Sn3Ge8C (P3m1) | MACE-MPA-0 (machine-learned potential) | C44 21.57 GPa | ν_VRH 0.311 | empirical Vickers hardness estimate 3.707 GPa | longitudinal sound velocity vl (polycrystalline) 4.077 km s⁻¹ | transverse acoustic velocity vT in polycrystalline form 2.137 km s⁻¹ | elastic Debye temperature θD 245.2 K
Hf6CO2 (P-31m) | MACE-MPA-0 (machine-learned potential) | C44 68.19 GPa | ν_VRH 0.310 | longitudinal sound velocity vl (polycrystalline) 4.561 km s⁻¹ | transverse acoustic velocity vT in polycrystalline form 2.392 km s⁻¹ | elastic Debye temperature θD 318.3 K
HfZrInAl (P4mm) | PET-OMat-S (machine-learned potential) | C44 74.59 GPa | ν_VRH 0.270 | longitudinal sound velocity vl (polycrystalline) 4.475 km s⁻¹ | transverse acoustic velocity vT in polycrystalline form 2.514 km s⁻¹ | elastic Debye temperature θD 304.2 K
Nb3Ru2Mo4 (P-3m1) | GGA-PBEsol | C44 106.7 GPa | ν_VRH 0.328 | longitudinal sound velocity vl (polycrystalline) 6.132 km s⁻¹ | transverse acoustic velocity vT in polycrystalline form 3.100 km s⁻¹ | elastic Debye temperature θD 414.7 K
AgInGeS4 (I-4) | GGA-PBEsol | C44 22.45 GPa | ν_VRH 0.306 | longitudinal sound velocity vl (polycrystalline) 3.543 km s⁻¹ | transverse acoustic velocity vT in polycrystalline form 1.873 km s⁻¹ | elastic Debye temperature θD 216.5 K
LaIr2Ga2 (I4/mmm) | MACE-MPA-0 (machine-learned potential) | C44 46.47 GPa | ν_VRH 0.310 | longitudinal sound velocity vl (polycrystalline) 3.829 km s⁻¹ | transverse acoustic velocity vT in polycrystalline form 2.008 km s⁻¹ | elastic Debye temperature θD 249.6 K
HfPdNiAl (P63mc) | MACE-MPA-0 (machine-learned potential) | C44 50.74 GPa | ν_VRH 0.336 | longitudinal sound velocity vl (polycrystalline) 4.871 km s⁻¹ | transverse acoustic velocity vT in polycrystalline form 2.420 km s⁻¹ | elastic Debye temperature θD 322.1 K
Co3SiAl2 (P4/mmm) | PET-OMat-S (machine-learned potential) | C44 125.2 GPa | ν_VRH 0.308 | longitudinal sound velocity vl (polycrystalline) 6.800 km s⁻¹ | transverse acoustic velocity vT in polycrystalline form 3.580 km s⁻¹ | elastic Debye temperature θD 530.9 K
CaRhP (I4_1md) | MACE-MPA-0 (machine-learned potential) | C44 30.35 GPa | ν_VRH 0.351 | longitudinal sound velocity vl (polycrystalline) 5.215 km s⁻¹ | transverse acoustic velocity vT in polycrystalline form 2.501 km s⁻¹ | elastic Debye temperature θD 311.7 K
Y3Cd2Ag (P4/mmm) | PET-MAD-S 1.6 (machine-learned potential) | C44 38.76 GPa | ν_VRH 0.299 | longitudinal sound velocity vl (polycrystalline) 3.971 km s⁻¹ | transverse acoustic velocity vT in polycrystalline form 2.127 km s⁻¹ | elastic Debye temperature θD 240.9 K
Ru2ZnP (P4/mmm) | PET-MAD-S 1.6 (machine-learned potential) | C44 96.02 GPa | ν_VRH 0.279 | longitudinal sound velocity vl (polycrystalline) 5.935 km s⁻¹ | transverse acoustic velocity vT in polycrystalline form 3.285 km s⁻¹ | elastic Debye temperature θD 467.9 K
CaYPS (R3m) | PET-OMAD-S (machine-learned potential) | C44 53.37 GPa | ν_VRH 0.221 | longitudinal sound velocity vl (polycrystalline) 6.003 km s⁻¹ | transverse acoustic velocity vT in polycrystalline form 3.591 km s⁻¹ | elastic Debye temperature θD 419.3 K
Rb2NaTa3O9 (P-3m1) | MACE-MPA-0+D3(BJ) (machine-learned potential) | C44 133.2 GPa | ν_VRH 0.240 | longitudinal sound velocity vl (polycrystalline) 6.755 km s⁻¹ | transverse acoustic velocity vT in polycrystalline form 3.949 km s⁻¹ | elastic Debye temperature θD 554.2 K
Ca2RhNiGe2 (P-4m2) | PET-OMat-S (machine-learned potential) | C44 37.10 GPa | ν_VRH 0.283 | longitudinal sound velocity vl (polycrystalline) 4.276 km s⁻¹ | transverse acoustic velocity vT in polycrystalline form 2.351 km s⁻¹ | elastic Debye temperature θD 287.7 K
Na2SeI4 (I4/mmm) | GGA-PBEsol | C44 -0.16 GPa
Y2GaC (R-3m) | PET-OMat-S (machine-learned potential) | C44 36.66 GPa | ν_VRH 0.242 | longitudinal sound velocity vl (polycrystalline) 4.853 km s⁻¹ | transverse acoustic velocity vT in polycrystalline form 2.831 km s⁻¹ | elastic Debye temperature θD 336.8 K